First-principles data

1. D019 Mg3Y: DFT-LDA density of electronic states g(E) within roughly 0.4 eV on either side of the Fermi level 0.793 states/eV per atom
2. O4 V2 Zn1 (I4_1/amd, No. 141), Sn substitutional on vanadium, 1 in 8: HSE06 hybrid DFT (remark: doubtful: the run may have ended in a false, metastable or unconverged electronic or spin state) density of electronic states g(E) within roughly 0.4 eV on either side of the Fermi level 0.058 states/eV per atom, degree of spin polarisation around E_F 99.75 %, highest spin moment of any atom 1.797 μ_B
3. V3SnO8 (P2): r²SCAN+D3(BJ) density of electronic states g(E) within roughly 0.4 eV on either side of the Fermi level 0.253 states/eV per atom, degree of spin polarisation around E_F 99.76 %, highest spin moment of any atom 0.993 μ_B
4. Fe1 Ir3 (Pm-3m, No. 221): r2SCAN meta-GGA density of electronic states g(E) within roughly 0.4 eV on either side of the Fermi level 0.873 states/eV per atom, degree of spin polarisation around E_F 23.97 %, highest spin moment of any atom 3.275 μ_B
5. Hf1 Sn1 Zr1 (P4/nmm, No. 129), Ga substitutional on Sn, 1 in 8: r2SCAN meta-GGA density of electronic states g(E) within roughly 0.4 eV on either side of the Fermi level 0.756 states/eV per atom
6. Ca1 Fe2 La1 O6 (R32, No. 155), neutral antisite La on the Ca sublattice, 40-atom cell: r2SCAN meta-GGA density of electronic states g(E) within roughly 0.4 eV on either side of the Fermi level 0.247 states/eV per atom, degree of spin polarisation around E_F -13.55 %, total magnetization of the cell 35.06 μ_B, highest spin moment of any atom 3.651 μ_B
7. BaFeP (P4/nmm), neutral P vacancy, 24-atom cell: DFT-LDA density of electronic states g(E) within roughly 0.4 eV on either side of the Fermi level 0.874 states/eV per atom, degree of spin polarisation around E_F -19.53 %, total magnetization of the cell 4.55 μ_B, highest spin moment of any atom 1.389 μ_B
8. Zr2TiC2 (C2/m), neutral Zr vacancy (5-fold site), 30-atom cell: TASK density of electronic states g(E) within roughly 0.4 eV on either side of the Fermi level 0.468 states/eV per atom